DFT results

compound & space group & system & functional & remark & result \\
\hline
CuIn4 & I4/mmm & - & r²SCAN+rVV10 & doubtful: it includes the strain energy of another functional's geometry & E_form 0.1 eV per atom \\
InSbSe₂ & I4/mcm & - & DFT (PBEsol) & doubtful & near-Fermi-level density of states (DOS, window half-width ≈ 0.2 eV) 0.184 states/eV per atom \\
Mg₃ZnS₄ & Pm3̄m & -2.25% equibiaxial strain in (001) & PET-OMAD-S+D3(BJ) (machine-learned potential) & without LO-TO splitting & top zone-centre optical mode 386 cm^-1 \\
KLaFeBiO6 & F-43m & on the lattice of KLaFeNbO6 & DFT (PBEsol) & - & computed Eg 0.0 eV \\